## Mg2GeSiP4 (space group I-4, No. 82)
r2SCAN+D3(BJ)-ATM results
hole mass (harmonic mean over directions): 0.361 m_e
highest zone-centre vibration of the computed cell: 476.9 cm⁻¹